Calculated properties

According to PBE+rVV10L, cubic Ga1 Nb1 O6 Sr2 in Fm-3m, cubic (remark: doubtful: it includes the strain energy of another functional's geometry) has an E_f of -2.72 eV atom⁻¹.
According to LDA, tetragonal Ba2 Bi1 O6 Ta1 in P4/mmm, tetragonal (under 8 GPa pressure) (remark: doubtful) has an electronic density of states near the Fermi level (within about 0.2 eV) of 0.107 states/eV per atom.
At the SevenNet-0 (machine-learned potential) level, tetragonal Fe1 Li1 O4 Sn1 in I-4m2, tetragonal shows a Debye temperature from elastic wave velocities of 395.1 K.
According to PBEsol, rhombohedral K1 La1 O2 in R-3m, rhombohedral ((10-10) plane strained biaxially by +3.6%, remaining dimensions unchanged) (remark: doubtful) has an electron effective mass m* of 0.50 mₑ.
According to MACE-MPA-0+D3(BJ) (machine-learned potential), tetragonal Ag1 H8 Li3 N4 in I-4, tetragonal (+3% (001) biaxial strain) has a total energy per atom referenced to zero strain of 2.670 meV per atom and an average in-plane stress (tensile positive) of 1.548 GPa.
According to LDA, trigonal Bi2 Ge1 Sb2 Te7 in P3m1, trigonal (remark: doubtful: the gap is so narrow that the bands may be inverted) has an electron effective mass m* of 0.10 mₑ.
According to PBEsol, monoclinic La1 S8 Sc1 Ta2 in Cm, monoclinic has a mean atomic volume of 22.7 Å^3/atom.
According to GFN1-xTB (tight binding), rhombohedral Ge1 Si1 in R3m, rhombohedral has a mean atomic volume of 23.1 Å^3/atom.
According to r2SCAN, orthorhombic Cl1 H2 Li1 O1 in Cmcm, orthorhombic has an electron effective mass m* of 0.47 mₑ.
According to PBE, monoclinic Ge1 N2 O1 Si1 in P2_1, monoclinic (+1.5% (100) biaxial strain) has a theoretical E_g (direct) of 3.410 eV.
According to PBE+U, hexagonal Fe1 O9 Re2 Sr3 in P6_3mc, hexagonal has a magnetic moment of 0.28 μB per atom.
At the r2SCAN level, a 2D slab of Pt2 S2 Se4 Ti1 (-1% uniaxial strain along the shortest lattice vector) shows a theoretical electronic band gap of 0.78 eV.